DFT results

According to transition-state theory on rev-vdW-DF2//r2SCAN+rVV10, the reaction SiH3(NSi2H6) → SiH2(NSi2H6)* + H* at a full inhibitor layer of (dimethylamino)trimethylsilane (bound by SiMe3(NMe2) → SiC5H14N* + ½ H2; 2.0 per nm²) on clean W(110) (10 Pa gas pressure, 1.48 nm² cell) (remark: not checked against measurements; assumes that the H is carried off; the inhibitors move aside, over an unknown barrier; with estimated vibrations) has a log10(r_net / s⁻¹) per site at 150 °C, competing reactions neglected of 4.4, a log10(r_net / s⁻¹) per site at 250 °C, competing reactions neglected of 4.3 and a log10(r_net / s⁻¹) per site at 350 °C, competing reactions neglected of 4.3.

At the transition-state theory on optB88-vdW//r2SCAN+rVV10 level, the reaction HfCl4 → HfCl3* + Cl* at a full inhibitor layer of aniline (bound by aniline → C6H6N* + H*; 1.4 per nm²) on dried amorphous SiO2, with strained, exposed Si and 1.4 free OH per nm² (1.45 nm² cell, gas at 10 Pa) (remark: not checked against measurements; an unconfirmed saddle; one patch of a glass that a learned potential made; the product can fall back, so it assumes a further step that takes 1 s; the slab has a lower form; with estimated vibrations) shows a log10(r_net / s⁻¹) per site at 150 °C, competing reactions neglected of -6.2, a log10(r_net / s⁻¹) per site at 250 °C, competing reactions neglected of -7.1 and a log10(r_net / s⁻¹) per site at 350 °C, competing reactions neglected of -8.0.

At the transition-state theory on rev-vdW-DF2//r2SCAN+rVV10 level, the reaction Ru(tmm)(CO)3 → Ru(tmm)(CO)2* + CO* (Ru(tmm)(CO)3 = tricarbonyl(trimethylenemethane)ruthenium) at a full inhibitor layer of iodoethane (bound by EtI → C2H4* + I* + ½ H2; 2.5 per nm²), less one molecule per cell, on clean Ru(0001) (10 Pa gas pressure, 1.57 nm² cell) (remark: not checked against measurements; from a constrained structure, not a true saddle; the inhibitors move aside, over an unknown barrier; the product can fall back, so it assumes a further step that takes 1 s; with estimated vibrations) shows a log10(r_net / s⁻¹) per site at 150 °C, competing reactions neglected of -2.5, a log10(r_net / s⁻¹) per site at 250 °C, competing reactions neglected of -2.0 and a log10(r_net / s⁻¹) per site at 350 °C, competing reactions neglected of -1.7.

At the transition-state theory on r2SCAN+rVV10 level, the reaction imidazole → N2C3H3* + H* (by N-H scission, with the H going to the surface's N) on clean TiN(100) surface (10 Pa gas pressure, 1.16 nm² cell) (remark: this method missed its lab check on sticking probabilities; its electronic state is in doubt; the product can fall back, so it assumes a further step that takes 1 s; with estimated vibrations) shows a log10(r_net / s⁻¹) per site at 150 °C, competing reactions neglected of -3.9, a log10(r_net / s⁻¹) per site at 250 °C, competing reactions neglected of -5.4, a log10(r_net / s⁻¹) per site at 350 °C, competing reactions neglected of -6.6 and a log10(r_net / s⁻¹) per site at 450 °C, competing reactions neglected of -7.5.